DFT results

| formula | system | functional | remark | result |
|---|---|---|---|---|
| polar Pca2₁ ZrO2 containing Be on 3.12% of cation sites together with compensating O-site vacancies on 1.56% of O sites | 0% biaxially strained (001) film, disorder represented by a single Zr31BeO63 SQS, concerted polarization flip along the tetragonal pathway | DFT (PBEsol) | not checked against measurements | ferroelectric switching energy barrier 20.9 meV per formula unit; energy of the switched state relative to the initial state, with the dopant sites unchanged 3.5 meV per formula unit; spontaneous polarization Ps (half the switched charge along c) 49.2 μC/cm2 |
| polar Pca2₁ HfO2 containing Ca on 6.25% of cation sites together with compensating O-site vacancies on 3.12% of O sites | (001) thin film, in-plane biaxial strain +2%, one Hf30Ca2O62 quasirandom supercell, homogeneous ferroelectric switching along the Pbcm path in which O²⁻ penetrates the cation planes | HSE06 on r²SCAN+rVV10 geometries | not checked against measurements | ferroelectric switching energy barrier 185.7 meV per formula unit |
| polar orthorhombic (Pca21) ZrO2 with La on 12.5% of the cation sites and Mo on 6.25% of the cation sites | stress-free, one quasi-random Zr26La4Mo2O64 cell, uniform polarization reversal through the tetragonal structure | r²SCAN+rVV10 | not checked against measurements; the path passes a structure below both polar states; probably an upper bound; the tetragonal structure is distorted | ferroelectric switching energy barrier 6.9 meV per formula unit |
| ZnO (wurtzite), Li content 4.17% and Sc content 4.17% of cation sites | zero external stress, single Zn44Li2Sc2O48 SQS cell, concerted ferroelectric switching via layered hexagonal geometry | r2SCAN meta-GGA | not checked against measurements | ferroelectric switching energy barrier 90.8 meV per formula unit; energy of the switched state relative to the initial state, with the dopant sites unchanged -0.1 meV per formula unit; spontaneous polarization Ps (half the switched charge along c) 83.3 μC/cm2 |